Calculated properties

| compound | space group | system | method | relative volume variation [%] |
|---|---|---|---|---|
| C3 Nb3 Zr1 | R3m, #160 | 1.5 GPa | r2SCAN meta-GGA | -0.676 |
| Mg5 O7 Zn2 | I4/mmm, #139 | 5 GPa | r2SCAN meta-GGA | -2.633 |
| Bi1 In1 O6 Sb1 Sc1 | R3, #146 | 6 GPa | r2SCAN meta-GGA | -9.775 |
| NbWRu6Si4 | I4/mmm | at 2 GPa | DFT (PBEsol) | -0.689 |
| GaAl4N5 | I4/m | at 8 GPa | r2SCAN meta-GGA | -2.741 |
| S2 Zr1 | R-3m, #166 | 1.5 GPa | r2SCAN+D3(BJ) | -4.064 |
| eta-Ti3N2 | - | 15 GPa | r2SCAN meta-GGA | -5.813 |
| C1 N2 Ni1 | P-6m2, #187 | 4 GPa | DFT (PBEsol) | -5.460 |
| Al2 B1 P3 | P3m1, #156 | 6 GPa | r2SCAN meta-GGA | -5.243 |
| In1 Tm2 | P63/mmc, #194 | 3 GPa | DFT (PBEsol) | -6.170 |
| Au1 Ni4 | R-3m, #166 | 4 GPa | r2SCAN meta-GGA | -1.995 |
| La1 Ni2 P2 | I4/mmm, #139 | 5 GPa | r2SCAN meta-GGA | -3.837 |